Calculations on Co2Al2SiGe (Imma) with HSE06 yield a calculated band gap of 0.00 eV.
Calculations on AsTeCl (C2/m, #12) with HSE06+D3(BJ) yield a calculated band gap of 0.85 eV.
Calculations on HfTi2Ru3 (P4/mmm, #123) with HSE06 yield a calculated band gap of 0.00 eV.
With PBEsol, we obtain for InAlSb2 (R3m, #160) a calculated band gap of 0.41 eV.
Calculations on NaAgZnSiTe4 (I-4, #82) with HSEsol yield a calculated band gap of 2.12 eV.
Calculations on Al5N2P2As (Imm2, #44) with HSE06 yield a calculated band gap of 1.86 eV.
Calculations on In2Sn (P6_3/mmc, #194) with r2SCAN yield a calculated band gap of 0.00 eV.
With HSE06, we obtain for InGaAl2N4 (R-3m, #166) ((0001) biaxial strain, ε∥ = +2%, ε⊥ = 0) a calculated band gap of 3.02 eV.
Calculations on Si4C3Ge (P-43m, #215) ((001) biaxial strain, ε∥ = +3%, ε⊥ = 0) with MS-PBEl yield a calculated band gap of 0.00 eV.
Calculations on Rb2CdF2I2 (I4/mmm) (-1% biaxial strain in the (001) plane) with CAM-B3LYP yield a calculated band gap of 6.40 eV.
With r2SCAN, we obtain for MgRhPdGa (F-43m) a calculated band gap of 0.00 eV.
With evGW@r²SCAN, we obtain for MgZn3STe3 (Pmm2) a calculated band gap of 2.71 eV.
With HSE06, we obtain for SnHf2SiO8 (C2/m, #12) (lattice parameters set to SnGe2SiO8 values) a calculated band gap of 4.54 eV.
Calculations on alarsite (aluminum arsenate) with HSE06 yield a calculated band gap of 6.31 eV.
Calculations on SrMgYWO6 (Cm) (on the lattice of CaMgYWO6) with TM yield a calculated band gap of 0.00 eV.
With MS-B86bl, we obtain for Sn2Ge5Si (R3m, #160) a calculated band gap of 0.00 eV.
With HSE06, we obtain for K2CdSiS3Te (Cm, #8) (lattice parameters set to Ag2CdSiS3Te values) a calculated band gap of 2.28 eV.
With LDA, we obtain for GaSbNP (P3m1, #156) a calculated band gap of 0.00 eV.
Calculations on In2Al3As5 (I-4m2, #119) (external pressure of 3 GPa) with r2SCAN yield a calculated band gap of 1.64 eV.
Calculations on zirconium monogermanide (P2_1/m, #11) with TM yield a calculated band gap of 0.00 eV. Experimentally, ZrGe (Pnma) has a band gap of 0 eV (metallic, no gap).
With DD-RSH-CAM, we obtain for ZnThBr6 (C2/m, #12) a calculated band gap of 5.01 eV.
Calculations on MgCdTeS (Pm) (+5.4% shear strain between [001] and [010]) with GW (G0W0 from r²SCAN) yield a calculated band gap of 2.20 eV.
With r²SCAN0, we obtain for YSc4InN6 (P-3m1, #164) a calculated band gap of 2.32 eV.
With r2SCAN, we obtain for D1a Ni4W a calculated band gap of 0.00 eV.
With optB86b-vdW, we obtain for Pt3IrSi2 (Cm, #8) a calculated band gap of 0.00 eV.
Calculations on TiSnPtS6 (P3m1, #156) ([1-100]–[11-20] shear strain: +1.8%) with MS2 yield a calculated band gap of 0.48 eV.
Calculations on Sc3PdN (I4/mcm, #140) with HSE06 yield a calculated band gap of 0.00 eV.
Calculations on SnGe3C2 (Cm) (at 4 GPa) with PBEsol+SOC yield a calculated band gap of 0.00 eV.
Calculations on rhombohedral tungsten disulfide ([11-20]–[1-100] shear strain: +2.4%) with HSEsol yield a calculated band gap of 1.64 eV. When unstrained WS2 (3R, R3m) is measured, the optical gap is 2.07 eV.
With rVV10, we obtain for ZrHf2SSe5 (P3m1, #156) (-1% [11-20] uniaxial strain) a calculated band gap of 0.29 eV.
With SCAN+rVV10, we obtain for Ta4Mo3 (P6/mmm, #191) a calculated band gap of 0.00 eV.
Calculations on h-BN (P63/mmc) (+3% shear strain between [11-20] and [1-100]) with HISS yield a calculated band gap of 6.11 eV. As measured, unstrained BN (hexagonal, P63/mmc) has a band gap of 6.4 eV (approximate).